| compound | symmetry | method | result |
|---|---|---|---|
| Na4PrPu3S8 | R-3m | r²SCAN | shortest Pu–S bond length 2.81 angstrom; shortest Pr–S bond length 2.86 angstrom; shortest Na–S bond length 2.92 angstrom |
| Li2BaSiO4 | P63cm | r²SCAN | incompressibility 82 GPa |
| Mg2RuIn | Immm | r²SCAN | plasma frequency 4.05 eV; root mean square (RMS) electron velocity on the Fermi surface 6.68 ×10⁵ m/s; electrical resistivity times electron MFP 20.2 ×10⁻¹⁶ Ω m²; ħω_p,min 2.72 eV; ħω_p (max) 5.13 eV; product of bulk resistivity and mean free path (ρ0λ) along the optimal axis 12.5 ×10⁻¹⁶ Ω m² |
| monoclinic Tl2BiScS4 | P2/m | r²SCAN shifted to the HSE06 gap + SOC | zero-frequency electronic refractive index 3.34; electronic dielectric constant 11.1; refractive index at 589 nm 3.98; Δn(λ → ∞) 0.130; refractive-index anisotropy at 589 nm 0.358; direct absorption onset at α = 1 μm⁻¹ 1.32 eV |